Simulation summary

r²SCAN+SOC gives the (010) surface of TiMo2NbC4 (C2/m) (7.7 Å film) (remark: doubtful: it includes the strain energy of another functional's geometry) a γ_surf of 3.11 J/m².